First-principles data

Q: What does HSE06 give for Mg3Ir2ZnSi2 [P3m1]?
A: The density of electronic states g(E) within roughly 0.4 eV on either side of the Fermi level is 0.211 states/eV per atom.

Q: What does HSE06 give for Fr6H2Br3F [Cm]?
A: The calculated band-gap energy is 3.41 eV.

Q: What does PBEsol give for neutral In_Zr in ZrIn6 [Fm-3m] (calculated in a cell of 28 atoms)?
A: The density of electronic states g(E) within roughly 0.4 eV on either side of the Fermi level is 0.498 states/eV per atom.

Task: estimate the r2SCAN result for TaRuCoGa [F-43m].
Answer: density of electronic states g(E) within roughly 0.2 eV on either side of the Fermi level 0.328 states/eV per atom, average vF 3.882 10⁵ m/s, spin polarization ratio near the Fermi energy 97.43 %, shear modulus (VRH average) 86.43 GPa, E_VRH 230.3 GPa and elastic stiffness c11 297.6 GPa

Q: What does r2SCAN give for the (110) FeRhAl2 surface [P4/mmm] (t_film = 4.1 Å)?
A: The mean NN distance is 2.474 angstrom, the slab thickness d between the centres of the outermost atoms is 2.442 angstrom and the minimum atomic pair distance r_min is 2.472 angstrom.

Q: What does PET-OMat-S (machine-learned potential) give for neutral N_i in TaWMo2 [Imm2] (36-atom supercell, elemental reference states)?
A: The E_form is -0.08 eV.

Task: estimate the r2SCAN result for Al_Ni (site 5 of 5) in Co3Ni5Cu2 [P3m1] (with 6.67% aluminum).
Answer: a-axis lattice constant 2.476 angstrom, c-axis length 20.48 angstrom, average nearest-neighbor distance at the 12-coordinate dopant site 2.507 angstrom and relative change in mean atomic volume 0.920 %

Task: estimate the HSE06 result for Sc2SnN [P63/mmc] (remark: doubtful: it includes the strain energy of another functional's geometry).
Answer: heat of formation -1.37 eV atom⁻¹

Task: estimate the r²SCAN+D3(BJ)-ATM result for the (110) rutile vanadium dioxide surface (t_film = 12.8 Å).
Answer: total magnetic moment per atom 0.33 Bohr magnetons per atom

Q: What does PBEsol give for the (010) TlGaO2 surface [Ima2] (t_film = 12.0 Å)?
A: The calculated Eg (direct) is 2.036 eV.

Q: What does HSE06 give for O_C in Mo2Ga2C [P63/mmc] (with 25% oxygen) (remark: doubtful: the cells may differ in a second way, such as a distortion that only some of them made, so their differences needn't come from the stated change)?
A: The density of electronic states g(E) within roughly 0.4 eV on either side of the Fermi level is 0.351 states/eV per atom.

Task: estimate the PBE0 result for Ga_B (site 2 of 2) in LiZnBO3 [P-1] (1 in every 8 substituted).
Answer: calculated max. energy gap near EF 5.809 eV and calculated energy gap between occupied and unoccupied states 5.809 eV

Task: estimate the r2SCAN result for the (11-20) surface of CaAuAs [P-6m2] (10.8 Å film).
Answer: calculated band-gap energy 0.00 eV

Task: estimate the PBEsol result for a neutral In vacancy (next to 2 As and 2 Sb) in In2B2As3Sb [Cm] (48-atom cell, from the pure elements).
Answer: E_form -1.15 eV

Q: What does MS2 give for MoNi2Si3 [Pmc21]?
A: The density of electronic states g(E) within roughly 0.4 eV on either side of the Fermi level is 0.250 states/eV per atom.

Q: What does PBEsol give for CaPbMo2O8 [I-4]?
A: The heat of formation is -2.21 eV atom⁻¹.

Q: What does MACE-MPA-0 (machine-learned potential) give for Na2CuCl3 [I4/mmm]?
A: The atomic volume is 20.9 Å³/atom.

Q: What does HSE06 give for C_N (next to 3 Ti and 3 Zr) in ZrTi2VN4 [R-3m] (1 in every 16 substituted)?
A: The substitution energy is 1.19 eV.

Task: estimate the r2SCAN result for the (10-10) KSrSb surface [P63/mmc] (t_film = 15.0 Å).
Answer: surface energy 0.92 J m⁻²

Task: estimate the LDA result for the (11-20) face of Cr2AlC (chromium aluminum carbide) [R-3m] (t_film = 5.6 Å).
Answer: work function Φ 4.03 eV

Q: What does r²SCAN+D3(BJ) give for neutral Ir_Hf (14-fold site) in Hf6IrSb2 [P31m] (27-atom supercell, elemental reference states)?
A: The E_form is 1.19 eV.

Q: What does WC give for the (010) Sr3Mg2Au3Sn surface [Amm2] (t_film = 20.2 Å)?
A: The work function Φ is 1.80 eV.

Task: estimate the PBEsol result for the (100) surface of Rb2PdSSe [Cmc21] (3.7 Å film).
Answer: surface energy 0.45 J m⁻²

Task: estimate the PET-MAD-S 1.6 (machine-learned potential) result for the (100) SrAu3Sn2 surface [C2/m] (t_film = 8.3 Å).
Answer: surface energy 0.55 J m⁻²